Relaxed structures from a DFT study of S substituting for Co at the coincidence interface of B20 CoSi(001) with bcc Ta(110)

They can include metastable forms and reference structures, such as a clean host or a free molecule. Learned potentials proposed many of the starting structures, and made any amorphous part.

A slab (Co71SSi72Ta60, net moment 2.3 μB), relaxed in r2SCAN with the first 39 atoms held:
204
Lattice="8.7644 0 0 -4.3822 13.1466 0 0 0 33.8" pbc="T T F"
Ta 6.814 1.23 13.277
Ta -1.591 9.248 13.339
Ta 3.39 11.872 13.288
Ta 4.036 1.223 13.378
Ta 3.067 3.836 13.383
Ta 2.211 6.533 13.435
Ta 4.35 9.303 13.417
Ta 0.177 3.867 13.487
Ta -0.606 6.578 13.462
Ta 0.454 11.748 13.495
Ta -2.513 11.923 13.483
Ta 1.081 1.313 13.595
Ta 1.364 9.167 13.582
Ta 6.048 3.891 13.677
Ta 5.11 6.6 13.748
Si 2.817 10.682 15.446
Co 3.883 13.135 15.395
Si 2.891 2.192 15.513
Si 7.485 2.252 15.464
Co -0.564 8.584 15.537
Si -1.36 10.786 15.483
Co -0.665 13.049 15.486
Co -0.596 4.449 15.643
Co 3.928 4.419 15.566
Co 3.657 8.494 15.574
Si -1.608 6.481 15.715
Si 2.978 6.429 15.796
Si -2.849 8.643 15.81
Si 1.626 13.064 15.751
Co 5.139 2.089 16.113
Si 1.641 4.307 16.11
Co 5.041 10.828 16.141
Si -2.804 13.02 16.169
Si 1.542 8.58 16.307
Co 0.722 10.879 16.324
Co 0.769 2.182 16.38
Si 5.997 4.259 16.387
Co 0.708 6.452 16.391
Co 5.092 6.525 16.558
Ta -0.846 2.618 6.53
Ta 2.088 2.629 6.533
Ta 5 2.623 6.531
Ta 1.207 5.245 6.548
Ta 0.322 7.849 6.54
Ta -2.589 7.856 6.545
Ta 3.244 7.857 6.549
Ta -3.473 10.48 6.512
Ta -0.552 10.478 6.516
Ta 2.38 10.5 6.518
Ta -4.352 13.118 6.504
Ta -1.419 13.131 6.51
Ta 1.497 13.141 6.5
Ta -1.716 5.246 6.554
Ta 4.129 5.24 6.558
Ta 1.063 1.302 8.744
Ta 6.898 1.306 8.749
Ta -2.45 11.814 8.743
Ta 0.468 11.802 8.738
Ta 3.978 1.299 8.764
Ta 0.182 3.928 8.794
Ta 3.11 3.935 8.812
Ta 6.023 3.94 8.811
Ta -0.698 6.549 8.825
Ta 2.227 6.555 8.811
Ta 5.152 6.55 8.82
Ta -1.571 9.176 8.78
Ta 1.354 9.173 8.77
Ta 4.276 9.166 8.78
Ta 3.396 11.804 8.751
Ta 1.461 13.112 11.041
Ta 0.066 0.011 11.067
Ta -0.854 2.618 11.086
Ta 2.064 2.586 11.112
Ta 5.007 2.639 11.148
Ta 1.203 5.245 11.127
Ta 3.254 7.87 11.148
Ta -3.452 10.501 11.089
Ta -0.535 10.509 11.072
Ta 2.36 10.469 11.108
Ta -1.434 13.107 11.076
Ta -1.719 5.216 11.205
Ta 4.151 5.276 11.195
Ta 6.152 7.824 11.152
Ta 0.334 7.882 11.151
Co 7.272 1.153 17.547
Co 2.925 1.187 17.606
Co -1.518 9.894 17.591
Co 2.903 9.937 17.633
Si 3.777 12.168 17.578
Si -0.595 3.413 17.743
Si 3.826 3.377 17.693
Si -0.619 7.78 17.745
Si -0.611 12.157 17.661
Co 2.9 5.48 17.78
Co -1.491 5.572 17.794
Si 3.769 7.795 17.815
Si 5.158 1.189 18.396
Si 5.133 9.978 18.428
Si 0.764 1.192 18.459
Si 0.743 9.973 18.483
Co -2.762 12.102 18.497
Co 1.662 12.098 18.536
Co 1.665 3.325 18.593
Co 6.013 3.325 18.581
Si 0.757 5.584 18.553
Si 5.145 5.582 18.623
Co 1.617 7.734 18.613
Co 6.028 7.738 18.662
Co -0.546 13.029 19.793
Co 3.818 13.032 19.777
Si 2.971 2.007 19.884
Si 7.338 2.008 19.868
Co 3.827 4.237 19.881
Co -0.546 4.253 19.884
Si 2.943 6.412 19.946
Co -0.568 8.678 19.864
Co 3.835 8.681 19.881
Si -1.445 10.801 19.859
Si 2.958 10.805 19.88
Si -1.419 6.423 19.965
Co 0.712 2.058 20.742
Co 5.099 2.062 20.749
Si 1.59 4.205 20.736
Si 5.977 4.197 20.739
Si 1.572 8.614 20.731
Co 0.702 10.851 20.741
Co 5.096 10.858 20.748
Si -2.792 12.98 20.668
Si 1.584 12.988 20.678
Co 0.717 6.461 20.802
Co 5.083 6.468 20.808
Si -2.802 8.622 20.752
Co 2.907 1.145 22.028
Co 7.286 1.149 22.022
Co -1.474 9.939 22.045
Co 2.901 9.933 22.036
Si -0.6 3.385 22.099
Si 3.78 3.383 22.101
Co -1.482 5.534 22.064
Co 2.896 5.532 22.071
Si -0.611 7.781 22.122
Si 3.774 7.791 22.117
Si -0.605 12.168 22.073
Si 3.775 12.168 22.071
Si 0.767 1.197 22.882
Si 5.148 1.206 22.897
Si 0.755 5.595 22.94
Si 5.15 5.584 22.922
Si 0.76 9.983 22.903
Si 5.147 9.98 22.902
Co -2.748 12.117 22.944
Co 1.632 12.119 22.946
Co 1.633 3.346 22.969
Co 6.014 3.346 22.972
Co 1.625 7.747 22.976
Co 6.028 7.729 22.984
Co -0.573 4.27 24.249
Co 3.845 4.274 24.238
Co -0.549 13.046 24.232
Co 3.836 13.04 24.224
Si 2.955 2.032 24.296
Si 7.321 2.019 24.284
Si 2.944 6.427 24.291
Co -0.542 8.665 24.258
Co 3.848 8.666 24.25
Si -1.437 10.81 24.304
Si 2.947 10.809 24.299
Si -1.461 6.379 24.418
Co 0.694 2.049 25.103
Co 5.089 2.09 25.139
Si 1.541 4.226 25.111
Co 5.092 6.44 25.134
Si -2.791 8.585 25.134
Si 1.588 8.604 25.126
Co 0.695 10.836 25.13
Co 5.084 10.827 25.129
Si -2.803 12.976 25.109
Si 1.573 12.985 25.108
Si 6.048 4.265 25.153
Co 0.688 6.45 25.178
Co 2.922 1.142 26.411
Co 7.304 1.13 26.397
Co 2.907 5.527 26.374
Co -1.449 9.906 26.415
Co 2.94 9.909 26.405
Si -0.616 3.336 26.566
Si 3.772 3.335 26.636
Si -0.53 7.805 26.673
Si 3.834 7.789 26.656
Si -0.574 12.146 26.677
Si 3.808 12.141 26.662
Si 4.981 5.46 27.127
Co 1.554 3.339 27.234
Co 6.027 3.384 27.232
Co -2.77 12.085 27.238
Co 1.613 12.093 27.239
Si 0.769 1.131 27.276
Si 5.171 1.164 27.292
Si 0.886 5.555 27.347
Co 1.638 7.707 27.268
Co 6.071 7.678 27.274
Si 0.808 9.928 27.301
Si 5.175 9.915 27.298
S 6.416 5.263 28.616
